First-principles data

Q: What does HSE03 give for AuSn in P6/mmm (using the CuSn cell parameters) (remark: without LO-TO splitting)?
A: The highest zone-center phonon is 231 cm-1.

Task: estimate the r2SCAN result for Hf₂MnN in Cmcm (remark: without LO-TO splitting).
Answer: highest zone-center phonon 521 cm-1

Task: estimate the PET-OMat-S (machine-learned potential) result for InGa₃AlSb₅ in R3m (biaxially strained by -1% in the (0001) plane) (remark: without LO-TO splitting).
Answer: highest zone-center phonon 312 cm-1

Q: What does r2SCAN give for LaOsSi₃ in I4mm (remark: without LO-TO splitting)?
A: The highest zone-center phonon is 390 cm-1.

Q: What does r2SCAN give for TiCoSi in P4/nmm (at 10 GPa) (remark: without LO-TO splitting)?
A: The highest zone-center phonon is 463 cm-1.

Task: estimate the HSE06 result for SrIrRhSe6 in P312 (remark: without LO-TO splitting).
Answer: highest zone-center phonon 223 cm-1

Q: What does HSE06 give for pyrite-type tin(IV) oxide (under uniaxial strain of -0.5% in the [111] direction) (remark: without LO-TO splitting)?
A: The highest zone-center phonon is 673 cm-1.
In the lab, unstrained SnO2 (rutile, P42/mnm) shows a highest zone-centre phonon of 782 cm⁻¹ (single crystal, B2g).

Task: estimate the optPBE-vdW result for NiCu2 in I4/mmm (-2.4% uniaxial strain along [110]) (remark: without LO-TO splitting).
Answer: highest zone-center phonon 238 cm-1

Q: What does PBEsol give for Ag₃Ga in Pm-3m (biaxially strained by +0.8% in the (111) plane) (remark: without LO-TO splitting)?
A: The highest zone-center phonon is 169 cm-1.

Task: estimate the PET-OMAD-S (machine-learned potential) result for SrCa₂LiN in P4/mmm (remark: without LO-TO splitting).
Answer: highest zone-center phonon 258 cm-1

Task: estimate the r2SCAN result for AlIn₃S₂Se₄ in Cm (remark: without LO-TO splitting).
Answer: highest zone-center phonon 472 cm-1

Q: What does PBEsol give for Sr₃TiAl₂O₉ in P-3m1 (remark: without LO-TO splitting)?
A: The highest zone-center phonon is 752 cm-1.

Task: estimate the SevenNet-0 (machine-learned potential) result for K₂ScInO₄ in P2/m (remark: without LO-TO splitting).
Answer: highest zone-center phonon 497 cm-1

Q: What does MACE-MPA-0 (machine-learned potential) give for AgInSTe in I212121 (remark: without LO-TO splitting)?
A: The highest zone-center phonon is 265 cm-1.

Q: What does PBEsol give for Mg₂ZrAu₄Ge in P4/mmm (remark: without LO-TO splitting)?
A: The highest zone-center phonon is 269 cm-1.

Task: estimate the PBEsol result for K2MgH3F in Immm (remark: without LO-TO splitting).
Answer: highest zone-center phonon 1223 cm-1